| Formula | Space group | Case | Method | Remark | Specific surface energy [J/m2] |
|---|---|---|---|---|---|
| NbNiB | Cmcm | (130) surface, no spin | DFT (r2SCAN) | - | 3.2 |
| beta-brass (ZnCu) | - | (211)-oriented surface | DFT (r2SCAN) | perhaps lowered by a distortion | 1.4 |
| CsCl-type InLa(111) surface | Pm-3m | - | DFT (r2SCAN) | - | 0.9 |
| rock-salt SnSe | Fm-3m | (111) surface | DFT (PBE) | - | 0.2 |